First-principles data

Formula	Case	Functional	Remark	Eth (thermochemical, 0 K) [eV]
gas-phase ion-pair formation e⁻ + Zn(OEt) → Zn⁺ + OEt⁻ + e⁻	-	ωB97M-V//ωB97X-D3(BJ)	not checked against measurements	8.95
gas-phase dissociative ionization e⁻ + SiF2(OEt) → SiF2 + OEt⁺ (rearranged) + 2 e⁻	-	PBE0-D3(BJ)//ωB97X-D3(BJ)	not checked against measurements	9.23
gas-phase dissociative electron attachment e⁻ + tBu-amd → CH3CNC(CH3)3 + NtBu⁻	parent molecule: the neutral radical of the N,N'-di-tert-butylacetamidinato ligand	ωB97M-V//ωB97X-D3(BJ)	not checked against measurements	2.88
gas-phase DEA reaction InF3 + e⁻ → InF2 + F⁻	-	r2SCAN-D4//ωB97X-D3(BJ)	not checked against measurements	0.99